amorphous InGaZnO4, O atom (bonded to 1 In and 3 Zn; 2.93 Å from the defect) at an O vacancy holding one H (charge -1; as H on metal; the missing O was bonded to 2 Ga and 1 Zn; nearest metals Zn at 1.6 Å, Ga at 1.8 Å, Ga at 1.9 Å, Zn at 3.2 Å and In at 3.3 Å) by DFT-r2SCAN (remark: such values missed their lab check; a learned potential made the glass; it may ionize in a larger cell; metals trap two of the electrons, and in HSE06 such forms are almost never as stable as charge +1) -> quadrupole coupling C_Q of ¹⁷O -1.85 MHz, field-gradient asymmetry η 0.73